Calculated properties

Task: estimate the rMS-RPBEl result for hexagonal RbLa2TlSe4 [#187].
Answer: mean electron mass 1.16 electron masses

Q: What does r²SCAN give for monoclinic NaN3 [#12]?
A: The median energy of the optical transitions is 6.289 eV.

Experimentally, BaTiO3 (phase not stated) at ambient pressure has an electron mass of 10 m_e (smallest effective mass, slightly oxygen-deficient).
Task: estimate the PBEsol result for cubic BaTiO3 [#221] (at 16 gigapascals).
Answer: mean electron mass 0.52 electron masses

Q: What does MACE-MPA-0 (machine-learned potential) give for cubic NbAg3 [#225]?
A: The energy of formation is 0.37 eV per atom.

Q: What does r2SCAN+D3(BJ) give for C4H12Si [Pnma] (at 2 GPa)?
A: The volume is 7.8 Å³ per atom.

Q: What does r2SCAN+SOC give for rhombohedral Hf2V3Rh [#166] (-0.5% (0001) biaxial strain)?
A: The density of states within about 0.2 eV of the Fermi level is 0.595 states/eV per atom, the energy relative to the unstrained cell is 0.678 meV/atom and the mean in-plane stress, positive in tension is -1.229 GPa.

Task: estimate the rVV10 result for rhombohedral PbZnTe2 [#160].
Answer: volume 35.8 Å³ per atom

Task: estimate the PBEsol result for trigonal Sr2LaFe3O9 [#164].
Answer: theoretical band gap 0.00 eV